CsK$_{2}$MgBr$_{5}$ [Immm] | r²SCAN+rVV10 | electron mass (along a) 0.36 m_e | electron mass (along c) 0.37 m_e | electron mass (along b) 0.41 m_e